Simulation summary

clean InP(110) surface with an adsorbed Mg_5 cluster, lowest heaped or upright form | r²SCAN+rVV10 | shortest Mg-Mg distance within the cluster 2.89 Å | shortest distance to a surface P atom 2.50 Å | net Hirshfeld spin moment on the cluster 0.0 μB | adhesion energy against the free cluster frozen in this shape (positive if bound) 6.79 eV
a 5-atom Mg cluster on monolayer h-BN, lowest flat-lying form | r²SCAN+rVV10 | shortest Mg-Mg distance within the cluster 3.20 Å | shortest distance to a surface N atom 3.56 Å | net Bader charge on the cluster 0.21 e | net Hirshfeld spin moment on the cluster 0.0 μB | adhesion energy against the free cluster frozen in this shape (positive if bound) 0.73 eV